With r2SCAN-D4//ωB97X-D3(BJ), we obtain for the gas-phase ion-pair formation e⁻ + SnMeBr2 → SnMeBr⁺ + Br⁻ + e⁻ (remark: not checked against measurements) a thermochemical threshold at 0 K of 7.16 eV.
Calculations on C–Cl bond scission on electron attachment to gas-phase CCl giving C⁻ and neutral Cl with CCSD(T)//ωB97X-D3(BJ) (remark: not checked against measurements) yield a thermochemical threshold at 0 K of 2.83 eV.
With PBE0-D3(BJ)//ωB97X-D3(BJ), we obtain for dissociative ionization of gaseous Au(CO) by electron impact yielding Au⁺ + CO + 2 e⁻ (remark: not checked against measurements) a thermochemical threshold at 0 K of 10.04 eV.
Calculations on the F⁻ + CHF2CHCF3⁺ (rearranged) ion-pair channel of gas-phase CF3CHFCHF2 under electron impact (parent molecule: 1,1,1,2,3,3-hexafluoropropane) with CCSD(T)//ωB97X-D3(BJ) (remark: not checked against measurements) yield a thermochemical threshold at 0 K of 10.47 eV.
Calculations on the gas-phase dissociative ionization e⁻ + InCl3(py) → InCl2(py)⁺ + Cl + 2 e⁻ (py: pyridine) with ωB97M-V//ωB97X-D3(BJ) (remark: not checked against measurements) yield a thermochemical threshold at 0 K of 10.49 eV.
With r2SCAN-D4//ωB97X-D3(BJ), we obtain for the CS + O⁻ channel of DEA to gaseous COS (remark: not checked against measurements) a thermochemical threshold at 0 K of 5.85 eV.
Calculations on the gas-phase ion-pair formation e⁻ + AsHMe2 → AsHMe⁺ + CH3⁻ + e⁻ with B2GP-PLYP-D3(BJ)//ωB97X-D3(BJ) (remark: not checked against measurements) yield a thermochemical threshold at 0 K of 11.17 eV.
With ωB97M-V//ωB97X-D3(BJ), we obtain for the gas-phase dissociative electron attachment e⁻ + BCl2(OPh) → BCl2 + OPh⁻ (remark: not checked against measurements) a thermochemical threshold at 0 K of 2.80 eV.
Calculations on the gas-phase DEA pathway from GaO(OH) to the fragment anion OH⁻ and its neutral counterpart GaO with PBE0-D3(BJ)//ωB97X-D3(BJ) (remark: not checked against measurements) yield a thermochemical threshold at 0 K of 2.02 eV.
With B2GP-PLYP-D3(BJ)//ωB97X-D3(BJ), we obtain for dissociative electron attachment to gas-phase TaH2F3 yielding TaHF3⁻ + H (remark: not checked against measurements) a thermochemical threshold at 0 K of 1.56 eV.
Calculations on the gas-phase dissociative ionization e⁻ + CuCp(PH3) → Cu(PH3) + Cp⁺ + 2 e⁻ with PBE0-D3(BJ)//ωB97X-D3(BJ) (remark: not checked against measurements) yield a thermochemical threshold at 0 K of 11.73 eV.
With CCSD(T)//ωB97X-D3(BJ), we obtain for the gas-phase DEA channel GeF(OH)2 + e⁻ → GeF(OH)⁻ + OH (remark: not checked against measurements) a thermochemical threshold at 0 K of 1.63 eV.